First-principles data

[r2SCAN on HSE06 geometries] diamond cubic Si (Fd-3m), interstitial Os, charge 0, spin 1, about Td symmetry, nucleus: Si with 4 Si at 2.35 to 2.36 Å, 8.17 Å from the atom with the most spin, mean of 12 alike (remark: the isotropic part lacks core polarization): isotropic part of the ²⁹Si hyperfine tensor = -1.76 MHz, axial spin-dipolar term b of the ²⁹Si A-tensor (A∥ = a_iso + 2b) = -0.20 MHz